At the PBE+D3 level, neutral O_i in ordered Sn0.75Ge0.25O2 (Immm) (24-atom cell, from the pure elements) shows an E_f of 1.81 eV.
At the r²SCAN level, TaHfB4 (Immm) shows a density of electronic states g(E) within roughly 0.4 eV on either side of the Fermi level of 0.218 states/eV per atom.
According to PBEsol, AgAu2 (0001) (P-3m1) (14.1 Å film) has a specific surface energy of 0.88 J/m^2.
At the r²SCAN level, PdTeSe (P3m1) shows a lattice constant a of 3.923 Å, a length of lattice vector c of 5.075 Å, a mass density of 7.686 g/cm³, a mean NN distance of 2.617 Å and a minimum nearest-neighbour distance of 2.594 Å.
According to PBEsol, Fe2S3 (R-3c) has a mean atomic volume of 13.3 Å^3/atom.
According to PBEsol, Zn substituting for Ga in CaGaN (P4/nmm) (25% Zn) has a density of electronic states g(E) within roughly 0.4 eV on either side of the Fermi level of 0.165 states/eV per atom.
At the PBE level, Cl_C (site 1 of 2) in TiNb2C3 (C2/m) (1 in 15) shows a lattice constant a of 5.502 Å, a unit-cell parameter b of 9.521 Å, a length of lattice vector c of 3.173 Å, a doped-site bond distance d_avg, averaged over the 6 nearest neighbours of 2.490 Å and a relative variation of the volume per atom of 3.592 %.
At the r2SCAN+rVV10 level, Zn_In in beta-InSe (1 in 16) (remark: doubtful) shows a total magnetization of the cell of 0.222 μ_B and a largest atomic spin magnetic moment of 0.016 μ_B.
According to LDA, ordered SrZr0.5Ti0.5O3 (100) (I4/m) (8.3 Å film) has an ionisation energy of 6.40 eV.
At the PBE level, a sheet of TaWS4 shows a density of electronic states g(E) within roughly 0.4 eV on either side of the Fermi level of 0.408 states/eV per atom.
According to MACE-MPA-0 (machine-learned potential), SrBa2Na3P3 (Amm2) has a K0 of 37 GPa.
According to PBE, neutral V_C (site 4 of 8) in SiC4 (R3m) (40-atom cell, Si-rich) (remark: doubtful) has an E_f of 5.19 eV.
According to r²SCAN, R8 Ge (11-20) (17.5 Å film, hydrogen-capped) has an electron affinity χ of 4.18 eV.
At the PBE level, TaWSi4 (100) (Cmmm) (9.2 Å film) shows a work function φ of 4.25 eV.
At the PBEsol level, the (100) surface of Au3In (Pmmn) (9.4 Å film) shows a work function φ of 4.92 eV.
At the LDA level, BiSb5Se3Te6 (Cm) (remark: doubtful: it includes the strain energy of another functional's geometry) shows a ΔEf of -0.19 eV per atom.